{"formula": "clean InP(110)", "case": "etch step *In + *PH2 + HBr(g) → *In-Br + PH3(g) (HBr turning PH2 into PH3; once the site has reacted with 2 HBr), 1.47 nm² cell", "xc": "r2SCAN+rVV10", "remark": "the reference surface relaxed to a lower form", "length of the new In-Br bond in the product [Å]": 2.49}